{"formula": "isolated neutral Ar–Tc atom pair", "case": "ΔE = E_pair − ΣE_atom, lowest electronic state identified", "xc": "scalar-relativistic PBE0", "remark": "not checked against measurements", "interaction potential at an internuclear distance of 2 Å [eV]": 2.594, "interaction potential at an internuclear distance of 2.2 Å [eV]": 1.281, "interaction potential at an internuclear distance of 2.4 Å [eV]": 0.650, "interaction potential at an internuclear distance of 2.6 Å [eV]": 0.344, "interaction potential at an internuclear distance of 2.8 Å [eV]": 0.189, "interaction potential at an internuclear distance of 3 Å [eV]": 0.105}
{"formula": "an isolated pair of neutral Ar and Os atoms", "case": "lowest electronic state found, relative to the separate atoms", "xc": "scalar-relativistic MP2", "remark": "not checked against measurements", "interaction potential at an internuclear distance of 0.5 Å [eV]": 1851.4, "interaction potential at an internuclear distance of 0.6 Å [eV]": 1025.4, "interaction potential at an internuclear distance of 0.7 Å [eV]": 604.3, "interaction potential at an internuclear distance of 0.8 Å [eV]": 364.0, "interaction potential at an internuclear distance of 0.9 Å [eV]": 222.7}
{"formula": "isolated neutral Y–Ir atom pair", "case": "ΔE = E_pair − ΣE_atom, lowest electronic state identified", "xc": "scalar-relativistic ωB97M-V", "remark": "not checked against measurements", "interaction potential at an internuclear distance of 0.35 Å [eV]": 10135.3, "interaction potential at an internuclear distance of 0.4 Å [eV]": 6972.5, "interaction potential at an internuclear distance of 0.45 Å [eV]": 4894.8, "interaction potential at an internuclear distance of 0.5 Å [eV]": 3461.6, "interaction potential at an internuclear distance of 0.6 Å [eV]": 1843.9, "interaction potential at an internuclear distance of 0.7 Å [eV]": 1062.0}
{"formula": "an isolated pair of neutral Mn and Ag atoms", "case": "lowest electronic state found, relative to the separate atoms", "xc": "scalar-relativistic Hartree-Fock", "remark": "not checked against measurements", "interaction potential at an internuclear distance of 1.2 Å [eV]": 62.23, "interaction potential at an internuclear distance of 1.3 Å [eV]": 42.53, "interaction potential at an internuclear distance of 1.4 Å [eV]": 28.92, "interaction potential at an internuclear distance of 1.5 Å [eV]": 19.26, "interaction potential at an internuclear distance of 1.6 Å [eV]": 12.89, "interaction potential at an internuclear distance of 1.8 Å [eV]": 5.770}
{"formula": "isolated neutral Mn–Hf atom pair", "case": "ΔE = E_pair − ΣE_atom, lowest electronic state identified", "xc": "scalar-relativistic ωB97M-V", "remark": "not checked against measurements; lacks spin-orbit coupling, which matters here", "interaction potential at an internuclear distance of 1 Å [eV]": 119.9, "interaction potential at an internuclear distance of 1.1 Å [eV]": 70.64, "interaction potential at an internuclear distance of 1.2 Å [eV]": 41.42, "interaction potential at an internuclear distance of 1.3 Å [eV]": 23.93, "interaction potential at an internuclear distance of 1.4 Å [eV]": 13.67, "interaction potential at an internuclear distance of 1.5 Å [eV]": 7.949}
{"formula": "isolated neutral Be–Hg atom pair", "case": "ΔE = E_pair − ΣE_atom, lowest electronic state identified", "xc": "scalar-relativistic ωB97M-V", "remark": "not checked against measurements", "interaction potential at an internuclear distance of 1.6 Å [eV]": 4.757, "interaction potential at an internuclear distance of 1.8 Å [eV]": 2.239, "interaction potential at an internuclear distance of 2 Å [eV]": 1.022, "interaction potential at an internuclear distance of 2.2 Å [eV]": 0.443, "interaction potential at an internuclear distance of 2.4 Å [eV]": 0.172, "interaction potential at an internuclear distance of 2.6 Å [eV]": 0.048}
{"formula": "isolated neutral K–Ta atom pair", "case": "ΔE = E_pair − ΣE_atom, lowest electronic state identified", "xc": "scalar-relativistic PBE0", "remark": "not checked against measurements", "interaction potential at an internuclear distance of 0.7 Å [eV]": 596.4, "interaction potential at an internuclear distance of 0.8 Å [eV]": 361.7, "interaction potential at an internuclear distance of 0.9 Å [eV]": 224.5}
{"formula": "isolated neutral Br–W atom pair", "case": "ΔE = E_pair − ΣE_atom, lowest electronic state identified", "xc": "scalar-relativistic MP2", "remark": "not checked against measurements; lacks spin-orbit coupling, which matters here", "interaction potential at an internuclear distance of 1.1 Å [eV]": 131.7, "interaction potential at an internuclear distance of 1.2 Å [eV]": 85.33, "interaction potential at an internuclear distance of 1.3 Å [eV]": 54.15, "interaction potential at an internuclear distance of 1.4 Å [eV]": 34.03, "interaction potential at an internuclear distance of 1.5 Å [eV]": 20.91, "interaction potential at an internuclear distance of 1.6 Å [eV]": 12.11}
{"formula": "isolated neutral As–Pb atom pair", "case": "ΔE = E_pair − ΣE_atom, lowest electronic state identified", "xc": "scalar-relativistic PBE0", "remark": "not checked against measurements; lacks spin-orbit coupling, which matters here", "interaction potential at an internuclear distance of 1.1 Å [eV]": 144.2, "interaction potential at an internuclear distance of 1.2 Å [eV]": 91.80, "interaction potential at an internuclear distance of 1.3 Å [eV]": 58.94, "interaction potential at an internuclear distance of 1.4 Å [eV]": 37.82, "interaction potential at an internuclear distance of 1.5 Å [eV]": 23.95, "interaction potential at an internuclear distance of 1.6 Å [eV]": 14.73}
{"formula": "isolated neutral F–Ir atom pair", "case": "ΔE = E_pair − ΣE_atom, lowest electronic state identified", "xc": "scalar-relativistic CCSD(T)", "remark": "not checked against measurements", "interaction potential at an internuclear distance of 0.6 Å [eV]": 549.3, "interaction potential at an internuclear distance of 0.7 Å [eV]": 304.3}
{"formula": "isolated neutral Na–Sn atom pair", "case": "ΔE = E_pair − ΣE_atom, lowest electronic state identified", "xc": "scalar-relativistic r²SCAN", "remark": "not checked against measurements", "interaction potential at an internuclear distance of 0.25 Å [eV]": 6106.8, "interaction potential at an internuclear distance of 0.3 Å [eV]": 4034.1, "interaction potential at an internuclear distance of 0.35 Å [eV]": 2815.0, "interaction potential at an internuclear distance of 0.4 Å [eV]": 2012.6, "interaction potential at an internuclear distance of 0.45 Å [eV]": 1452.0, "interaction potential at an internuclear distance of 0.5 Å [eV]": 1065.1}
{"formula": "isolated neutral S–Pt atom pair", "case": "ΔE = E_pair − ΣE_atom, lowest electronic state identified", "xc": "scalar-relativistic CCSD(T)", "remark": "not checked against measurements; lacks spin-orbit coupling, which matters here", "interaction potential at an internuclear distance of 1.6 Å [eV]": 1.784, "interaction potential at an internuclear distance of 1.8 Å [eV]": -2.941, "interaction potential at an internuclear distance of 2 Å [eV]": -4.139}
{"formula": "an isolated pair of neutral Be and V atoms", "case": "lowest electronic state found, relative to the separate atoms", "xc": "scalar-relativistic LDA", "remark": "not checked against measurements", "interaction potential at an internuclear distance of 0.3 Å [eV]": 882.9, "interaction potential at an internuclear distance of 0.35 Å [eV]": 604.3, "interaction potential at an internuclear distance of 0.4 Å [eV]": 429.2, "interaction potential at an internuclear distance of 0.45 Å [eV]": 315.4, "interaction potential at an internuclear distance of 0.5 Å [eV]": 238.1, "interaction potential at an internuclear distance of 0.6 Å [eV]": 141.3}
{"formula": "isolated neutral Mg–Mo atom pair", "case": "ΔE = E_pair − ΣE_atom, lowest electronic state identified", "xc": "scalar-relativistic r²SCAN", "remark": "not checked against measurements", "interaction potential at an internuclear distance of 0.5 Å [eV]": 1007.7, "interaction potential at an internuclear distance of 0.6 Å [eV]": 558.2, "interaction potential at an internuclear distance of 0.7 Å [eV]": 334.6, "interaction potential at an internuclear distance of 0.8 Å [eV]": 215.8, "interaction potential at an internuclear distance of 0.9 Å [eV]": 144.1, "interaction potential at an internuclear distance of 1 Å [eV]": 97.35}
{"formula": "isolated neutral Li–B atom pair", "case": "ΔE = E_pair − ΣE_atom, lowest electronic state identified", "xc": "scalar-relativistic CCSD(T)", "remark": "not checked against measurements", "interaction potential at an internuclear distance of 0.25 Å [eV]": 307.2, "interaction potential at an internuclear distance of 0.3 Å [eV]": 212.3, "interaction potential at an internuclear distance of 0.35 Å [eV]": 150.1, "interaction potential at an internuclear distance of 0.4 Å [eV]": 108.2, "interaction potential at an internuclear distance of 0.45 Å [eV]": 79.61, "interaction potential at an internuclear distance of 0.5 Å [eV]": 59.73}
{"formula": "isolated neutral Cr–Lu atom pair", "case": "ΔE = E_pair − ΣE_atom, lowest electronic state identified", "xc": "scalar-relativistic ωB97M-V", "remark": "not checked against measurements", "interaction potential at an internuclear distance of 0.3 Å [eV]": 9456.4, "interaction potential at an internuclear distance of 0.35 Å [eV]": 6283.2, "interaction potential at an internuclear distance of 0.4 Å [eV]": 4259.0, "interaction potential at an internuclear distance of 0.45 Å [eV]": 2948.5, "interaction potential at an internuclear distance of 0.5 Å [eV]": 2095.2, "interaction potential at an internuclear distance of 0.6 Å [eV]": 1127.6}